Crystal & Space group & System & Theory & Remark & Result \\
\hline
monoclinic ScSbO4 & C2/c & neutral Sb monovacancy, 24 atoms per supercell & DFT (PBEsol) & - & theoretical widest gap in the density of states around E_F 1.736 eV; theoretical HOMO-LUMO gap 0.000 eV \\
orthorhombic Fe4Co (010) & Fmmm & 7.9 Å thick layer & SevenNet-l3i5 (machine-learned potential) & - & surface formation energy 2.04 J m⁻² \\
tetragonal Ti2WNi (110) & P4/mmm & 10.9 Å thick layer & DFT (PBEsol) & - & work function 4.44 eV \\
monoclinic Cd5ZnS6 & Pm & neutral S monovacancy (site 4 of 6), 24-atom supercell, referenced to the pure elements & DFT (PBEsol) & - & ΔE_f 2.93 eV \\
trigonal Mg3ZnAl3Ge2 & P31m & neutral Al monovacancy, 27-atom supercell, referenced to the pure elements & PET-OMat-S (machine-learned potential) & - & ΔE_f 0.27 eV \\
monoclinic Cr4Fe (100) & C2/m & 11.5 Å thick layer & TM & doubtful: it includes the strain energy of another functional's geometry & surface formation energy 4.29 J m⁻² \\
Pt3SeS5 & Cm & sheet, 2 layers & r2SCAN+D3(BJ) & - & energy of cleavage 0.46 J m⁻² \\
Ir3Si & I4/mcm & Co substituting for Si, 1 in 8 & DFT (r2SCAN) & - & average DOS within approximately ±0.4 eV of the Fermi level 0.621 states/eV per atom; spin polarization near the Fermi level 5.49 %; M_tot per cell 3.333 Bohr magnetons; largest atomic spin magnetic moment 2.268 Bohr magnetons \\
hexagonal Ag2In & P-62m & - & hybrid DFT (HSE06) & doubtful: the k-mesh, or the interpolation on it, may be too coarse & average DOS within approximately ±0.4 eV of the Fermi level 0.236 states/eV per atom \\
trigonal RhCu3Al6 & P3m1 & Sn-for-Al substitution (site 1 of 6), 1 in every 18 substituted & optB88-vdW & doubtful: it includes the strain energy of another functional's geometry & substitutional energy 1.12 eV \\
coesite (SiO2) & C2/c & Ir-for-Si substitution (site 2 of 2), 1 in every 8 substituted & hybrid DFT (HSE06) & - & substitutional energy 10.12 eV \\
ZrFeSb & P63mc & - & PET-OMat-S (machine-learned potential) & - & Hill-averaged shear modulus G_H 59.80 GPa; Hill Young's modulus E_H 154.1 GPa; elastic modulus C11 217.9 GPa; elastic modulus C12 102.9 GPa; elastic modulus C13 79.86 GPa; elastic modulus C33 154.8 GPa \\